First-principles data

compound & system & method & remark & result \\
\hline
bare W(110) surface & ordered monolayer of the alcohol C18H38O (R-OH → RO* + ½ H2, R = octadecyl) & rev-vdW-DF2 & not checked against measurements; a small difference, which magnifies errors & reaction energy ΔE_r per molecule inserted into the monolayer (from 3.54 to 4.04 molecules/nm², negative if downhill) -2.5 eV; reaction energy ΔE_r per molecule inserted into the monolayer (from 4.04 to 4.72 molecules/nm², negative if downhill) -2.7 eV \\
clean Mo(110) surface & inhibitor layer of aniline (bound by aniline → C6H6N* + ½ H2), 1.54 nm² cell & r²SCAN+rVV10 & this method missed its lab check on layers' densities and losses & coverage-dependent reaction energy per added molecule (0 to 0.7 molecules per nm²) -3.31 eV; coverage-dependent reaction energy per added molecule (0.7 to 1.3 molecules per nm²) -2.92 eV; coverage-dependent reaction energy per added molecule (1.3 to 2 molecules per nm²) -3.00 eV; coverage-dependent reaction energy per added molecule (2 to 2.6 molecules per nm²) -2.82 eV; coverage-dependent reaction energy per added molecule (2.6 to 3.3 molecules per nm²) 0.28 eV \\
bare monoclinic WO3(001) & ordered monolayer of the sulfonic acid C12H26O3S (R-SO3H → RSO3* + H*, R = dodecyl, H* on a surface anion) & rev-vdW-DF2 & not checked against measurements; a small difference, which magnifies errors; at one density or more, protons moved, so the layer isn't quite the equation's product & reaction energy ΔE_r per molecule inserted into the monolayer (from 1.84 to 3.69 molecules/nm², negative if downhill) -2.3 eV \\
amorphous Al2O3 with 7.2 OH per nm² & inhibitor layer of FC6H4NH2 (bound by FC6H4NH2 + OH* → C6H5NF* + H2O), 1.11 nm² cell & ωB97M-V//r²SCAN+rVV10 & r2SCAN+rVV10 missed its lab check on layers' densities and losses; one patch of a glass that a learned potential made; the slab has a lower form & coverage-dependent reaction energy per added molecule (0 to 0.9 molecules per nm²) -0.03 eV; coverage-dependent reaction energy per added molecule (0.9 to 1.8 molecules per nm²) -0.11 eV; coverage-dependent reaction energy per added molecule (1.8 to 2.7 molecules per nm²) 0.11 eV \\